First-principles data

At the r²SCAN level, 6H-SiC(000-1) with a LaS overlayer shows an interface energy of 1.99 J/m².

At the r²SCAN level, type-A CoSi2(111)/Si(111) interface with Ge substituted for Si (1.95×10¹⁴ per cm²) (remark: the contact is strongly strained; an idealized interface; this method failed its lab check) shows an energy relative to the main interface site (in place of Si, in the interior of Si) of 0.01 eV, an energy relative to the main interface site (in place of Si, in the sixth atomic layer of Si) of 0.01 eV, an energy relative to the main interface site (in place of Si, in the third atomic layer of Si) of 0.00 eV, an energy relative to the main interface site (in place of Si, in the second atomic layer of Si) of 0.01 eV, an energy relative to the main interface site (in place of Si, in the first atomic layer of Si) of 0.11 eV and an energy relative to the main interface site (in place of Si, in the first atomic layer of CoSi2) of 0.56 eV.

According to r²SCAN, a film of amorphous Ba0.5Si0.5O1.29N0.14 on GaN (remark: a learned potential made the glass) has an insulator density of 4.087 g/cm³ and an insulator's optical permittivity of 2.817.

According to r²SCAN+rVV10 with HSE06 band edges, AgGaS2(101) grown on ZnSnP2(100) has a valence offset (film less substrate) of -0.32 eV and a conduction offset (film less substrate) of 0.24 eV.

According to HSE06 + spin-orbit coupling, the interface of GaP with Al0.3125Ga0.6875As0.5P0.5, coherently strained to (001)-oriented GaP has an electron barrier from the first layer into the second of -0.173 eV, a hole barrier from the first layer into the second of -0.209 eV, a calculated first layer's gap of 2.218 eV and a calculated second layer's gap of 1.837 eV.

At the r²SCAN+rVV10 level, TiRu(110) grown on SrAs(10-10) (remark: this method failed a lab check: work of separation) shows a work of separation of 2.21 J/m².

According to r²SCAN with HSE06 band edges, TiFe2Ga on AlSb(110) (remark: this method failed its lab check) has an electron barrier of 0.88 eV and a hole barrier of 0.69 eV.

According to r²SCAN, β-Ga2O3(-201) with a Ca5Sb3 overlayer has an interface energy of -1.37 J/m².

According to r²SCAN+rVV10, Au(111) on YTaO4(−111) (M′-fergusonite structure) has a spacing of 2.32 Å.

According to r²SCAN+rVV10, WO3(001) grown on Bi2Te3(0001) has a work of separation of 0.21 J/m², a shortest distance across of 3.07 Å and an interface dipole of 1.02 eV.

According to r²SCAN+rVV10, SrHg(110) grown on LaCuO3(10-14) has a work of separation of 3.47 J/m², a shortest distance across of 2.35 Å and a contact potential of -3.01 eV.

At the r²SCAN+rVV10 level, KHgF3(110) grown on Zn2SnO4(100) [spinel (110)] shows a work of separation of 1.71 J/m², a shortest distance across of 1.89 Å and an interface dipole of 0.50 eV.

At the r²SCAN+rVV10 with HSE06 band edges level, P-43m Cu3VSe4(110) on Pbam Ca2SnO4(010) shows a valence offset (film less substrate) of 2.19 eV and a conduction offset (film less substrate) of -0.59 eV.

According to r²SCAN+rVV10, SiO2(001) [P41212] grown on cubic TaN(100) (remark: this method missed its lab check) has a static permittivity of the film's bulk crystal along the normal of 3.85 and an electronic permittivity of the film's bulk crystal along the normal of 2.24.

At the r²SCAN+rVV10 with HSE06 band edges level, a Nb(110) contact to 1L MoTe2 (remark: this method failed a lab check: a barrier's change between two contacts, against spectra) shows an electron barrier of 0.631 eV and a hole barrier of 0.745 eV.

According to r²SCAN with hybrid band edges, a film of amorphous Sr0.7Al0.3O1.15 on 4H-SiC (remark: a learned potential made the glass; this method failed a lab check: barrier for electrons) has an electron barrier of 0.294 eV.